DFT results

compound	symmetry	case	experiment	theory	remark	result
wurtzite zinc sulfide	P6₃mc, hexagonal	temperature: 300	ZnS (F-43m): thermal conductivity = 27 W/(m K) (m-ZnS grade)	HSE06	-	lattice part of the thermal conductivity parallel to c at 300 K (Boltzmann transport theory, HSE06 hybrid DFT) 36.97 W m-1 K-1
Rb1 Sb2 Zn2	I4/mmm, tetragonal	spin-orbit: if heavy	-	the bands' velocities (r²SCAN, with PBEsol's spin-orbit correction)	-	plasma frequency ωp (r²SCAN, with any spin-orbit correction) 3.90 eV
Hf1 O3 Sn1	R3̄, rhombohedral	-	-	HSE06	-	computed VBM–CBM gap 3.03 eV
C1 Os7 Tc2	P6̄m2, hexagonal	-	-	time-dependent r²SCAN	-	energy loss at the strongest EEL peak by time-dependent density functional theory 31.0 eV
Nb3 O6 Sc1	R32, rhombohedral	-	-	r2SCAN	-	computed VBM–CBM gap 1.21 eV
Hf5Al3N	P63/mcm	(10-12) surface	-	r2SCAN	-	γ_surf 2.10 J/m^2
Hf4 N4 Ta1	I4/m, tetragonal	-	-	r2SCAN	-	volumetric mass density 14.04 g/cm^3; decomposition energy (negative if stable) 74 meV per atom; atomization energy per atom 7.47 eV/atom; DOS at EF 0.27 per eV per atom
wurtzite-stannite Cu₂MgSiSe₄	-	-	-	r2SCAN	-	computed min. direct gap 1.34 eV
Al1 Ga2 La1 N4	P3₁21, trigonal	-	-	r2SCAN	-	magnetic moment 0.00 μ_B/atom
C33 Si31	P3m1, trigonal	-	-	r2SCAN	-	formation enthalpy -0.24 eV/atom
lanthanum arsenate (LaAsO₄)	P6₂22, hexagonal	-	-	r²SCAN0, of the electrons alone, at long wavelengths	-	birefringence Δn 0.082; refractive index 1.650
F7 Mn1 Rb1 Zr1	Cmcm, orthorhombic	-	-	r²SCAN+U+rVV10	the magnetic order is undecided	magnetic moment 0.00 μ_B/atom
ordered ZnAs₀.₅P₀.₅	P2₁2₁2₁, orthorhombic	-	-	HSE06 with spin-orbit coupling	-	computed VBM–CBM gap 1.12 eV
B6 C6 Ca1 Li3	P3̄1m, trigonal	-	-	r2SCAN	-	volumetric mass density 2.16 g/cm^3; atomization energy per atom 5.95 eV/atom; DOS at EF 0.189 per eV per atom
3C-silicon carbide	-	carriers: holes	-	a thermal average over PBEsol's bands (fitted to HSE06's, with spin-orbit coupling)	-	conductivity effective mass of holes from the HSE06 band structure 0.696 m0
Hg4 Pt1 (110)	Im3̄m, cubic	another cut of the same face	-	r2SCAN	-	γ_surf 0.71 J/m^2
Al3AsS3	Cm	(20-1) surface	-	r2SCAN	may be polar	γ_surf 0.70 J/m^2
ordered In₀.₅Al₀.₅P	P4̄m2, tetragonal	-	-	r²SCAN+rVV10	-	formation enthalpy -0.53 eV/atom
Ba1 Bi3 Ca2	Cmmm, orthorhombic	-	-	rev-vdW-DF2	-	magnetic moment 0.00 μ_B/atom
K2 Mg3 Te4	C222, orthorhombic	-	-	r²SCAN+rVV10	-	volumetric mass density 3.59 g/cm^3; decomposition energy (negative if stable) 23 meV per atom; atomization energy per atom 3.05 eV/atom
Al1 Fe1 O5 Ti1	Cmc2₁, orthorhombic	-	-	r²SCAN+U	-	G 87 GPa; Young's modulus (Y) 229 GPa
Bi8 Pb1 Se1	Imm2, orthorhombic	-	-	r²SCAN+rVV10	-	magnetic moment 0.00 μ_B/atom
K1 S5 Sb3	P2₁/c, monoclinic	-	-	r²SCAN, of the electrons alone, at long wavelengths	-	birefringence Δn 0.584; refractive index 2.798
Sr2LaO3	C2/m	-	-	r²SCAN+rVV10	-	bulk modulus B0 108 GPa